* Zr4GaSb (P4/mcc): hybrid DFT (HSE06) D(E) averaged from about 0.4 eV below to about 0.4 eV above EF 0.498 states/eV per atom
* HfPtGe (P31m, No. 157): r2SCAN+SOC (remark: doubtful: the cell's symmetry or starting geometry may have kept it from a lower structure) D(E) averaged from about 0.4 eV below to about 0.4 eV above EF 0.355 states/eV per atom
* Hf4CN3 (P4/mmm, No. 123), N_C^{×} defect, 32-atom cell: DFT (r2SCAN) D(E) averaged from about 0.4 eV below to about 0.4 eV above EF 0.260 states/eV per atom
* In6GaN7 (R-3, No. 148), Y_In defect, 1 in 12: DFT (PBEsol) D(E) averaged from about 0.4 eV below to about 0.4 eV above EF 0.089 states/eV per atom
* MgCuP (P63/mmc, No. 194), Ga_Mg defect, 12.5% Ga: DFT (PBEsol) D(E) averaged from about 0.4 eV below to about 0.4 eV above EF 0.168 states/eV per atom
* LaRhSb2 (C2/m, No. 12), Pd_Rh defect, 1 in 8: hybrid DFT (HSE06) (remark: doubtful: the cells may differ in a second way, such as a distortion that only some of them made, so their differences needn't come from the stated change) D(E) averaged from about 0.4 eV below to about 0.4 eV above EF 0.438 states/eV per atom
* Sc3Ir2NiSn3 (P31m, No. 157), Sc_Ir^{×} defect, 27-atom cell: hybrid DFT (HSE06) D(E) averaged from about 0.4 eV below to about 0.4 eV above EF 0.260 states/eV per atom
* Hf5Ge3 (P63/mcm, No. 193): PBEsol+SOC D(E) averaged from about 0.4 eV below to about 0.4 eV above EF 0.528 states/eV per atom
* CaRuPtSi2 (I-4m2, No. 119): mBEEF D(E) averaged from about 0.4 eV below to about 0.4 eV above EF 0.319 states/eV per atom
* CuRhCo12Pd2 (Imm2, No. 44): DFT (PBEsol) D(E) averaged from about 0.4 eV below to about 0.4 eV above EF 0.922 states/eV per atom, spin polarisation near the Fermi level -55.21 %, maximum site-projected spin moment 1.723 Bohr magnetons, energy of mixing ΔE_mix (reference states: RhCo6Pd and CuCo6Pd, both in space group P-6m2) -2.441 meV atom⁻¹
* Ti4AgC3 (P63/mmc, No. 194): rev-vdW-DF2 D(E) averaged from about 0.4 eV below to about 0.4 eV above EF 0.483 states/eV per atom
* Ca2IrO4 (Cmmm, No. 65), Va_Ca^{×} defect, 28-atom cell: DFT (PBEsol) D(E) averaged from about 0.4 eV below to about 0.4 eV above EF 0.506 states/eV per atom
* D019 Fe3Ge, Pb_Ge defect, 1 in 6: DFT (PBEsol) D(E) averaged from about 0.4 eV below to about 0.4 eV above EF 0.828 states/eV per atom, spin polarisation near the Fermi level -25.39 %, M_tot per cell 37.79 Bohr magnetons, maximum site-projected spin moment 2.164 Bohr magnetons
* Ti3Cu2Al (P4/mmm, No. 123), H_i^{×} defect, 24-atom cell: hybrid DFT (HSE06) D(E) averaged from about 0.4 eV below to about 0.4 eV above EF 0.709 states/eV per atom
* MgY3O (R-3m, No. 166), Ca_Mg defect, 1 in 7: hybrid DFT (HSE06) D(E) averaged from about 0.4 eV below to about 0.4 eV above EF 0.570 states/eV per atom
* Mg3HfZr12 (P4/mmm): hybrid DFT (HSE06) D(E) averaged from about 0.4 eV below to about 0.4 eV above EF 0.857 states/eV per atom
* Fe2CoSn (F-43m, No. 216), Sn_Co^{×} defect, 32-atom cell: DFT (r2SCAN) D(E) averaged from about 0.4 eV below to about 0.4 eV above EF 0.562 states/eV per atom, spin polarisation near the Fermi level -42.68 %, M_tot per cell 48.86 Bohr magnetons, maximum site-projected spin moment 3.020 Bohr magnetons
* ScZrPSe (R3m, No. 160), Va_Se^{×} defect, 52-atom cell: DFT (LDA) D(E) averaged from about 0.4 eV below to about 0.4 eV above EF 0.398 states/eV per atom
* 1T-silicon ditelluride: hybrid DFT (HSE06) D(E) averaged from about 0.4 eV below to about 0.4 eV above EF 0.303 states/eV per atom
* Ca2Ir3PtSi4 (C222, No. 21): hybrid DFT (HSE06) D(E) averaged from about 0.4 eV below to about 0.4 eV above EF 0.362 states/eV per atom
* Ti4C2AsSe (P-6m2, No. 187), Se_i^{×} defect, 32-atom cell: DFT (r2SCAN) D(E) averaged from about 0.4 eV below to about 0.4 eV above EF 0.372 states/eV per atom
* Ca2RhIr3Sn4 (P-4m2, No. 115), Va_Ir^{×} defect (4-fold site), 30-atom cell: DFT (r2SCAN) D(E) averaged from about 0.4 eV below to about 0.4 eV above EF 0.482 states/eV per atom
* Y4AsTe3 (Cmmm): DFT (LDA) D(E) averaged from about 0.4 eV below to about 0.4 eV above EF 0.466 states/eV per atom
* Ni2AgSb4 (C2/m, No. 12): DFT (LDA) D(E) averaged from about 0.4 eV below to about 0.4 eV above EF 0.398 states/eV per atom